r²SCAN+U predicts that monoclinic Ca<sub>3</sub>MnV<sub>4</sub>P<sub>8</sub>O<sub>32</sub> (#12) has a volume of 11.8 Å³ per atom.